Simulation summary

Compound  Symmetry  System  Method  Remark  Result
CuAgSn6  R-3  -  SevenNet-l3i5 (machine-learned potential)  -  cell volume per atom 25 A^3/atom
CsKReBr6  F-43m, cubic  -  PET-OMat-S (machine-learned potential)  not the ground state  speed of sound (longitudinal, polycrystalline) 1.736 km/s; transverse elastic wave velocity in the polycrystal 0.894 km/s; θ_D from the mean sound velocity 90.32 K
HfZrTaS6  -  2D form, +2.4% equibiaxial in-plane strain  MACE-MPA-0 (machine-learned potential)  -  elastic strain energy 12.47 meV atom⁻¹; mean in-plane stress (σ_xx + σ_yy)/2 (negative in compression) 2.104 N/m
Mn2NiMoO6  R3, rhombohedral  P = 2 GPa  HSE06  doubtful  maximum spin magnetic moment on a single atom 4.410 μ_B